Computed values

With r2SCAN+rVV10, we obtain for Nb_4 cluster on the bare buckled-dimer Ge(100) surface in its p(2×2) cell (lowest form found, unreacted with the surface) (remark: this method missed its lab check; an atom lies within the surface; rests on an intact structure that is metastable against reacting with the surface; the flat form isn't level) an energy to split into adsorbed clusters of 2 and 2 atoms of 2.32 eV.
Calculations on an O atom (bonded to 1 Ga and 3 Zn; 2.65 Å from the defect) at an O vacancy holding one H (charge +1; as H on metal; the missing O was bonded to 2 Ga and 1 Zn; nearest metals Ga at 1.9 Å, Ga at 2.0 Å, Zn at 2.6 Å, Zn at 3.0 Å and Zn at 3.4 Å) in amorphous Ga-Zn mixed oxide with a molar Ga-to-Zn ratio of 1:5 with DFT (r2SCAN) (remark: such values missed their lab check; a learned potential made the glass) yield a quadrupole coupling C_Q of ¹⁷O of -1.44 MHz and a field-gradient asymmetry η of 0.24.